Q: What does DFT-PBEsol give for orthorhombic Zn$_{3}$STe$_{2}$ [No. 21]?
A: The bulk modulus is 64 GPa.

Task: estimate the DFT-PBEsol result for Hf2ZrS6 [Cm].
Answer: bulk modulus 50 GPa

Q: What does MACE-MPA-0+D3(BJ) (machine-learned potential) give for orthorhombic Hg$_{2}$BeO$_{3}$ [No. 44]?
A: The bulk modulus is 117 GPa.

Q: What does MACE-MPA-0 (machine-learned potential) give for tetragonal In$_{2}$GeS [No. 122]?
A: The bulk modulus is 48 GPa.